formula; symmetry; system; theory; remark; result
Ge(111):H (1 H per top Ge); -; etch step (*Ge)Si(OH)3 + HF(g) + H2O(g) → *GeH + H2O(g) + SiF(OH)3(g) (HF breaking the last Si-Ge back bond, with H2O as the proton's relay), 1.25 nm² cell; RPBE//r²SCAN+rVV10; not checked against measurements; "total binding energy of the two coadsorbed reactants relative to the free molecules and surface (negative if bound) -0.56 eV; energy of reaction for infinitely separated reactants and products -1.33 eV; ΔE (separated reactants → adsorbed products) -1.34 eV; product desorption energy (total for both gas molecules) 0.01 eV"
α-cristobalite SiO2(101) with 4.9 single silanols per nm²; -; "reaction O-Ta(NMe2)4* + OH → O-Ta(NMe2)3(OH)* + NMe2 (ligand's substitution by a radical; following O-H* + Ta(NMe2)5 → O-Ta(NMe2)4* + HNMe2; the grafted Ta is bonded to one O of the surface), 1.63 nm² cell"; RPBE//r²SCAN+rVV10; "not checked against measurements; a lower path may exist; an electron probably moves on adsorption; the saddle may be that of another motion; the surface has already gained unpaired spins"; "energy barrier measured from the adsorbed state 0.63 eV; overall energy barrier including desorption (largest rise from any state to a later one) 0.63 eV"
vapor-phase protonolysis of Al(CH3CH(CH3)O)(CH3O)(CH3) with CH3OH, yielding Al(CH3CH(CH3)O)(CH3O)2 + CH4; -; -; transition-state theory with Eckart tunneling on ωB97M-V//ωB97X-D3(BJ); "this method missed its lab check on rates; overstated, as the saddle lies below the reactants"; "log10 per-collision reaction probability (HPL, 100 °C) -4.3; log10 per-collision reaction probability (HPL, 200 °C) -4.6; log10 per-collision reaction probability (HPL, 300 °C) -4.8; log10 per-collision reaction probability (HPL, 400 °C) -4.9"
single Ru-for-Ti substitution 1.3 Å deep in the Si-terminated C49-TiSi2(021) slab; -; axes a < c < b; rev-vdW-DF2; "this method missed its lab check on pure metals; the real surface would probably be partly covered by its own adatoms"; "substitution energy E_sub (Ru on the Ti site, elemental solid reference states) 1.13 eV; E_seg (vs. equivalent site 4.5 Å deep, negative when this site is preferred) -0.66 eV"
a-In–Ga–Zn–O with cation ratio In:Ga:Zn = 1:2:1; -; "O atom (bonded to 4 In; 2.79 Å from the defect) at an O vacancy holding one H (charge +1; as H on metal; the missing O was bonded to 2 In, 1 Ga and 1 Zn; nearest metals Zn at 2.0 Å, In at 2.2 Å, In at 2.3 Å, Ga at 2.5 Å and In at 3.3 Å)"; HSE06 on r²SCAN geometries; "such values missed their lab check; a learned potential made the glass"; oxygen-17 quadrupolar coupling C_Q -1.72 MHz
Ca/W co-doped orthorhombic Pbcn HfO2 with 6.25% Ca and 6.25% W on the cation sites; -; stress-free, one quasi-random Hf28Ca2W2O64 cell; r²SCAN+rVV10; -; "effective number of nearest neighbors of Ca 5.9; average bond length of Ca 2.266 Å; effective number of nearest neighbors of Hf 5.7; average bond length of Hf 2.076 Å; effective number of nearest neighbors of W 5.5; average bond length of W 1.908 Å"
addition channel of the gas-phase MoO2Br2 + H2S reaction leading to MoO(OH)(SH)Br2; -; -; ωB97X-D3(BJ); -; net atomic charge of Mo in the product from Hirshfeld population analysis 0.78 e
NiSi; Pnma; Be migration by the interstitial mechanism, axes b < a < c; RPBE on r²SCAN geometries; not checked against measurements; "E_m along [010] 1.52 eV; migration barrier within the (100) plane 1.65 eV; barrier to long-range 3D migration 1.70 eV; highest saddle-point energy along the Be diffusion path relative to bulk Be 2.48 eV"
pristine monoclinic ZrO2(-111); -; C atom (bonded to 3 H and C) of intact adsorbed EtCOOH, coverage 0.75 per nm²; r²SCAN+rVV10; "at best metastable, as a reacted form is lower; a bond of the surface opens"; "C–H bond length 1.09 Å; r(C-C) 1.52 Å; vertical distance above the highest heavy atom of the adsorbate-free surface 2.8 Å"
monoclinic HfO2; -; Lu–Ti defect pair (Lu_Hf–Ti_Hf), charge +2, spin 3/2, about C1 symmetry, nucleus: Ti with 7 O at 1.83 to 2.21 Å, part of the defect, 2.12 Å from the atom with the most spin; PBEsol on HSE06 geometries; "transition-metal guests' couplings missed their lab check; the orbital term is left out, and may be large"; ⁴⁷Ti anisotropic hyperfine coupling b (A∥ = a + 2b) -0.02 MHz
a-Ta2O5 (4.7 OH/nm²); -; "surface Ta atom (bonded to 5 O, and to O of the adsorbate; 3.7 Å below the adsorbate-free surface's top heavy atom) beside intact adsorbed acetic acid, coverage 0.79 per nm²"; r²SCAN on r²SCAN+rVV10 geometries; "one small patch, and a learned potential made the glass; the surface is metastable, as it has a lower form; at best metastable, as a reacted form is lower"; "Bader effective charge of tantalum in the ground state 2.94 e; net Bader charge of the core-ionized tantalum atom, core-hole charge included 2.83 e"
the reaction 178/5 CuAl(s) + Cu(hfac)2(g) → 61/15 Cu9Al4(s) + 4/3 Al2O3(s) + 19/6 Al4C3(s) + 4 AlF3(s) + 1/2 CH4(g); -; hfac: hexafluoroacetylacetonate; optB88-vdW//rev-vdW-DF2; this method missed its lab check, putting depositions too far uphill; "E_elec(products) − E_elec(reactants) -52.23 eV; Δ_rG at 200 °C, p_i = 1 bar for every gas -50.59 eV; Δ_rG at 300 °C, p_i = 1 bar for every gas -50.17 eV; Δ_rG at 400 °C, p_i = 1 bar for every gas -49.80 eV"
Ca-substituted InSb (F-43m, 3.12% Ca occupancy on the In site, 4.5×10²⁰ cm⁻³); -; periodic array of neutral dopants, at the undoped r2SCAN+rVV10 lattice, no spin-orbit coupling; r2SCAN; not checked against measurements; Fermi energy below the valence band edge for jellium doping of the pure host to the same hole density 0.199 eV
w-AlN; -; Mo at the Al position, net spin 2 μB at charge +1 and 1 μB at charge 0; HISS; "the spin is unsure; such barriers missed their lab check, and real ones can be far lower"; non-radiative electron-capture barrier by Marcus theory, starting from charge state +1 0.84 eV
β-Si3N4(0001) (NH2: 6.0 nm⁻², NH: 6.0 nm⁻²); -; "band of the symmetric N-H stretch of NH2 bonded to Hf (the lower in wavenumber of 2 such; one mode per cell) at the reacting site before the step N-HfCl(NH2)2* + NH3 → N-Hf(NH2)3* + HCl (earlier: HfCl4 binds at N-H and loses Cl as HCl, then NH3 replaces the grafted group's Cl with NH2, releasing HCl (twice)), 1.5 nm² cell"; PBEsol; not checked against measurements; infrared intensity I_⊥ (per cell, field perpendicular to the surface plane) 0.2 km/mol
cubic C; Fd-3m, #227; Al–Mg defect pair (Al_C–Mg_C), charge 0, spin 1/2, about Cs symmetry, nucleus: Al with 6 C at 1.88 to 2.26 Å and 1 Mg at 2.16 Å, part of the defect, 1.93 Å from the atom with the most spin; DD-PBE0 on HSE06 geometries; the isotropic part lacks core polarization; "a_iso(²⁷Al) -63.2 MHz; ²⁷Al dipolar hyperfine coupling b (A_∥ = a_iso + 2b) 8.10 MHz"
ZrHfO4; Pc, #7; Fe at the Hf position, polar orthorhombic phase, Hf and Zr in alternate (001) planes, charge +1, spin 5/2, about C1 symmetry, nucleus: O with 1 Fe at 1.86 Å and 2 Zr at 2.10 to 2.25 Å, 1.86 Å from the atom with the most spin; HSE06; a lower, rearranged state exists; "a_iso(¹⁷O) -6.29 MHz; axial component of the ¹⁷O hyperfine tensor, (A∥ − A_iso)/2 2.93 MHz; ¹⁷O quadrupolar coupling constant C_Q -5.71 MHz; asymmetry parameter η 0.54; spin density integrated over the atom's Voronoi cell 0.040 electrons; integrated s spin density inside the atomic PAW sphere 0.003 electrons"
Ti2AlC; P63/mmc; Cd on Al's site; optB86b-vdW on r²SCAN geometries; not checked against measurements; defect formation energy of dissolved Cd, chemical potentials fixed by bulk Cd and bulk Al 0.88 eV
cubic Al3GaP4; P-43m, #215; K at the Ga position, an ordered alloy; DD-RSH-CAM; -; "distance between K and its nearest neighbor P in the +1 charge state 2.86 Å; potassium displacement from the lattice site in the +1 charge state 0.62 Å; distance between K and its nearest neighbor P in the 0 charge state 2.80 Å; potassium displacement from the lattice site in the 0 charge state 0.61 Å; distance between K and its nearest neighbor P in the -1 charge state 2.74 Å; potassium displacement from the lattice site in the -1 charge state 0.48 Å"
niobium (110) surface, bare before adsorption, with 19.6 × 10¹⁴ O atoms/cm² adsorbed; -; reaction O(g) → O(surface), 0.92 nm² cell; RPBE//r²SCAN+rVV10; "r2SCAN+rVV10 missed its lab check; a rebuilt layer, which a real surface needn't reach"; mean energy of reaction for building up this coverage from zero -6.88 eV
the reactant complex of the gas-phase protolysis AlH(CH3)2 + (CH3)3CNH2 → AlH((CH3)3CNH)(CH3) + CH4; -; singlet; ωB97M-V//ωB97X-D3(BJ); not checked against measurements; enthalpy at 298 K with respect to the infinitely separated reactants -116.0 kJ mol⁻¹
elementary step Si3H8* → SiH3SiHSiH3* + H* on tetragonal MoSi2(112) (Si termination) with C6H6 pre-adsorbed at 1.8 per nm²; -; 1.65 nm² cell; r²SCAN+rVV10//rev-vdW-DF2; "not checked against measurements; an adsorbed state may be short-lived"; ΔE_r (each adsorbed species calculated separately) -0.85 eV
orthorhombic RhSi; Pnma, #62; He_i migration, on the way He takes a site of Si and pushes that atom out, at the highest saddle for diffusion in three dimensions, He next to 4 Rh and 3 Si, host Si displaced off the lattice sites; r2SCAN; -; "q_Bader(He) -0.10 e; volume of the He atom's Bader basin 4.1 Å3"
Sn_n (n = 3) on O-precovered Mo(110) (½ ML O in threefold hollows, 2×1 periodicity); -; unreacted with the surface; RPBE; the same calculation in r2SCAN+rVV10 missed its lab check; energy of the non-flat (heaped or upright) geometry referenced to the flat-lying geometry 0.52 eV